With a learned potential, quasi-harmonic to first order, on a structure that the potential relaxed and DFT didn't, we obtain for Ti4ScS8 [R-3m] a MLIP-predicted CLTE at T = 300 K, averaged over the three axes of 12.0 10⁻⁶/K, a mean linear thermal expansion coefficient from 300 to 1000 K predicted by a machine-learning potential of 13.0 10⁻⁶/K, a Grüneisen parameter γ at 300 K (MLIP) of 1.225, a constant-volume temperature derivative of pressure at 300 K from a machine-learned force field of 2.41 MPa/K, an α_a(300 K) from a machine-learned interatomic potential of 12.0 10⁻⁶/K and a linear thermal expansion coefficient along the b axis at 300 K from a machine-learned potential of 12.0 10⁻⁶/K.
Calculations on tetragonal Nb5Ge3 with r2SCAN, from the optical spectrum yield a plasma frequency of the Drude term of 2.86 eV.
Calculations on In3BiTe2 [P3m1] with r2SCAN+rVV10 yield a shear elastic modulus of 13 GPa and a Young's modulus of 34 GPa.
With r2SCAN+rVV10, we obtain for Al2CS [P-3m1] a shear elastic modulus of 37 GPa and a Young's modulus of 91 GPa.
With r2SCAN, we obtain for ordered CdSe0.75S0.25 [Pmm2] an electronic part of the relative permittivity at the r²SCAN level of 6.26.
With r2SCAN, we obtain for Nb3Si2 [P4/mbm] a mass per unit volume of 7.00 g/cm3, an energy above the convex hull of competing phases of 16 meV/atom, a cohesion energy of 6.42 eV/atom and a D(E_F) of 0.66 per eV per atom.
With phonons alone in r2SCAN, at 300 K, we obtain for GaAgPd2 [P4/mmm] an electron λ_mfp (300 K, r2SCAN) of 23.4 nm.
Calculations on NiFe3P2 [P-62m] with r2SCAN yield a bulk elastic modulus of 180 GPa.
With r2SCAN+rVV10, we obtain for CuPS [Pnma] a mass per unit volume of 4.10 g/cm3, an energy above the convex hull of competing phases of 4 meV/atom and a cohesion energy of 3.88 eV/atom.
Calculations on the (10-1) surface of Al2Te3 [Cc] with r2SCAN+rVV10 yield a surface formation energy of 0.5 J/m^2.
With Boltzmann equation in r2SCAN, we obtain for NbTlTeO6 [Ima2] a ⟨Γ/ω⟩ (phonon BTE, r2SCAN, 300 K) of 18.27 %.
With perturbation theory (r2SCAN), we obtain for Cu2ZnSiSe3S [Cm] an electronic dielectric constant supplied to AMSET of 7.9.